{"compound": "Zr11NbSn6", "space_group": "No. 162", "system": "(11-20) surface plane", "method": "r²SCAN", "work function [eV]": 4.0}
{"compound": "U2Zr6P9", "space_group": "No. 162", "system": "(2-1-12) surface plane", "method": "r²SCAN", "work function [eV]": 3.9}
{"compound": "WPt3", "space_group": "No. 59", "system": "(010) surface plane", "method": "r²SCAN", "work function [eV]": 5.4}
{"compound": "La3GeC", "space_group": "No. 62", "system": "(101) surface plane", "method": "r²SCAN", "work function [eV]": 2.7}